Calculated properties

formula, symmetry, system, theory, relative total energy (Fmm2 phase taken as zero) [meV per atom]
boron nitride (BN), "P63/mmc, hexagonal", NiAs-type before relaxation, GFN1-xTB (tight binding), 1863
MgZnO2, R-3m, -, GGA-PBEsol, -17.59